Simulation summary

In the lab, CoTi (Pm-3m) shows a band gap of 0 eV (a metal, no gap).
Task: estimate the r²SCAN+DMFT at 600 K with a fixed double counting, paramagnetic result for CsCl-type CoTi (double counting: fixed, kelvin: 600).
Answer: DMFT-calculated electronic gap of the paramagnet 0.0 eV